With GFN1-xTB (tight binding), we obtain for ordered Ga₀.₅Al₀.₅P (No. 160) (under uniaxial strain of -3% in the [11̄00] direction) a V/N of 21.6 Å3/atom.

Calculations on MgCdZn3Te5 (R3m) with GGA-PBEsol yield a V/N of 30.2 Å3/atom.

Calculations on Fe₂Co₃Ag₃ (No. 99) (under uniaxial strain of -1.2% in the [100] direction) with SevenNet-0 (machine-learned potential) yield a V/N of 13.6 Å3/atom.

With GFN1-xTB (tight binding), we obtain for InGa3N4 (Pm) a V/N of 13.9 Å3/atom.